DFT results

SG4 gives neutral interstitial iridium (Ir_i) in orthorhombic HfIrGe [No. 62] (24-atom supercell) a density of electronic states g(E) within roughly 0.4 eV on either side of the Fermi level of 0.413 states/eV per atom.
r²SCAN gives a palladium-for-nickel substitution (PdNi) in D011 nickel trialuminide (1 out of 8) a density of electronic states g(E) within roughly 0.4 eV on either side of the Fermi level of 0.268 states/eV per atom.
HSE predicts that a carbon-for-nitrogen substitution (CN) in cubic Hf3ZrN [No. 221] (1 out of 8) has a density of electronic states g(E) within roughly 0.4 eV on either side of the Fermi level of 0.742 states/eV per atom.
optB88-vdW gives a selenium-for-arsenic substitution (SeAs) in tetragonal Sc2PAs [No. 123] (1 out of 8) a density of electronic states g(E) within roughly 0.4 eV on either side of the Fermi level of 0.159 states/eV per atom.
rSCAN gives cubic NbMo2 [No. 227] a density of electronic states g(E) within roughly 0.4 eV on either side of the Fermi level of 1.025 states/eV per atom.
vdW-DF3-opt2 gives a bismuth-for-indium substitution (BiIn) in L12 Pt3In (1 out of 8) a density of electronic states g(E) within roughly 0.4 eV on either side of the Fermi level of 0.647 states/eV per atom.
r2SCAN+D3(BJ)-ATM predicts that a neutral aluminum vacancy defect (VAl) (site 4 of 7) in tetragonal Ti4NbAl11 [No. 99] (64-atom supercell) has a density of electronic states g(E) within roughly 0.4 eV on either side of the Fermi level of 0.433 states/eV per atom.
HSE gives neutral silicon on the tin site (SiSn) (next to 1 Ge, 1 Si and 2 Sn) in monoclinic Sn5Ge4Si3 [No. 8] (36-atom supercell) a density of electronic states g(E) within roughly 0.4 eV on either side of the Fermi level of 0.053 states/eV per atom.
r2SCAN+rVV10 predicts that Heusler MnCo2Sn has a density of electronic states g(E) within roughly 0.4 eV on either side of the Fermi level of 0.539 states/eV per atom, a DOS spin polarization near E_F of 2.51 % and a largest single-site spin moment (m_max) of 3.439 μ_B. As measured, it has an ordered moment of 3.6 μB (L2_1, for Mn).
GGA-PBEsol predicts that tetragonal HfCo2Ga [No. 123] (remark: doubtful: the average over energy may be far from the value at the Fermi level itself, and can even change the other way) has a density of electronic states g(E) within roughly 0.4 eV on either side of the Fermi level of 0.730 states/eV per atom.
OFR2 predicts that an iridium-for-indium substitution (IrIn) (6-fold site) in trigonal Pt2In3 [No. 164] (1 out of 18) has a density of electronic states g(E) within roughly 0.4 eV on either side of the Fermi level of 0.347 states/eV per atom.
SG4 gives a neutral tellurium vacancy defect (VTe) (site 2 of 2) in orthorhombic palladium ditelluride [No. 62] (24-atom supercell) a density of electronic states g(E) within roughly 0.4 eV on either side of the Fermi level of 0.508 states/eV per atom.
r²SCAN predicts that a gallium-for-iron substitution (GaFe) in cubic FeIr3 [No. 221] (1 out of 8) (remark: doubtful) has a density of electronic states g(E) within roughly 0.4 eV on either side of the Fermi level of 0.879 states/eV per atom, a total spin moment per cell of 25.62 μ_B and a largest single-site spin moment (m_max) of 3.251 μ_B.
LAK predicts that tetragonal NbV5C4 [No. 83] has a density of electronic states g(E) within roughly 0.4 eV on either side of the Fermi level of 0.507 states/eV per atom and an E_mix (ref. Nb3C2 and V3C2, both P4/mbm) of 102.9 meV per atom.
r2SCAN+D3(BJ)-ATM+SOC predicts that Ba3Au4 [R-3] has a density of electronic states g(E) within roughly 0.4 eV on either side of the Fermi level of 0.547 states/eV per atom.
AM05 gives La2Pt2Pd4B [I4/mmm] a density of electronic states g(E) within roughly 0.4 eV on either side of the Fermi level of 0.351 states/eV per atom.
SOGGA predicts that a neutral Ga vacancy (site 1 of 3) in Sr2Pt3Ga4Sn [P-4m2] (30-atom cell) has a density of electronic states g(E) within roughly 0.4 eV on either side of the Fermi level of 0.442 states/eV per atom.
LDA gives S substituting for N (site 3 of 4) in Hf2CN [Pmm2] (1 in 8) a density of electronic states g(E) within roughly 0.4 eV on either side of the Fermi level of 0.213 states/eV per atom.
r2SCAN+SOC gives Au5Ag5Sn2 [C2/m] a density of electronic states g(E) within roughly 0.4 eV on either side of the Fermi level of 0.276 states/eV per atom.
r2SCAN+rVV10 predicts that a neutral H interstitial in CuAl4 [I4/mmm] (25-atom cell) (remark: doubtful: the k-mesh, or the interpolation on it, may be too coarse) has a density of electronic states g(E) within roughly 0.4 eV on either side of the Fermi level of 0.291 states/eV per atom.
r²SCAN gives RhCu5 [Pm] a density of electronic states g(E) within roughly 0.4 eV on either side of the Fermi level of 0.544 states/eV per atom.
HSE gives a neutral tungsten vacancy defect (VW) in orthorhombic TaWSe3Te [No. 44] (24-atom supercell) a density of electronic states g(E) within roughly 0.4 eV on either side of the Fermi level of 0.337 states/eV per atom.
LDA predicts that tetragonal VRh6Ga [No. 123] has a density of electronic states g(E) within roughly 0.4 eV on either side of the Fermi level of 0.927 states/eV per atom.
rev-vdW-DF2 predicts that a neutral bismuth vacancy defect (VBi) (6-fold site) in rhombohedral Rh3Bi2S2 [No. 166] (28-atom supercell) has a density of electronic states g(E) within roughly 0.4 eV on either side of the Fermi level of 0.574 states/eV per atom.
LDA gives hexagonal Mg6ZnInGa [No. 190] a density of electronic states g(E) within roughly 0.4 eV on either side of the Fermi level of 0.377 states/eV per atom and an E_mix (ref. Mg6ZnGa2 and Mg6ZnIn2, both P-62m) of 4.733 meV per atom.
r²SCAN predicts that V substituting for Ge in Ti5Ge3 [P63/mcm] (1 in 12) has a density of electronic states g(E) within roughly 0.4 eV on either side of the Fermi level of 0.744 states/eV per atom.
r²SCAN gives an indium-for-palladium substitution (InPd) (site 2 of 3) in orthorhombic La4PtPd3 [No. 25] (8.33% In doping) a density of electronic states g(E) within roughly 0.4 eV on either side of the Fermi level of 0.748 states/eV per atom.
r²SCAN gives Ca3Ag6SnSi5 [Fmm2] a density of electronic states g(E) within roughly 0.4 eV on either side of the Fermi level of 0.288 states/eV per atom and an E_mix (ref. CaAg2Si2 and CaAg2Sn2, both I4/mmm) of 14.74 meV per atom.
HSE predicts that a cobalt-for-rhodium substitution (CoRh) (9-fold site) in hexagonal Rh2Al5 [No. 194] (1 out of 8) has a density of electronic states g(E) within roughly 0.4 eV on either side of the Fermi level of 0.117 states/eV per atom.
GGA-PBEsol predicts that tetragonal Mn3Ir2Pt10Ga [No. 99] (middle dopant–dopant configuration) has a density of electronic states g(E) within roughly 0.4 eV on either side of the Fermi level of 0.796 states/eV per atom, a DOS spin polarization near E_F of 36.46 %, a total spin moment per cell of 11.29 μ_B, a largest single-site spin moment (m_max) of 3.716 μ_B and a pair interaction energy (negative = attractive) of 0.106 eV.
GGA-PBEsol predicts that a neutral interstitial hydrogen atom (H_i) in tetragonal Nb2Pt9Au [No. 123] (24-atom supercell) has a density of electronic states g(E) within roughly 0.4 eV on either side of the Fermi level of 0.463 states/eV per atom.
HSE gives rhombohedral Zr3TiIn3Se8 [No. 166] a density of electronic states g(E) within roughly 0.4 eV on either side of the Fermi level of 0.432 states/eV per atom.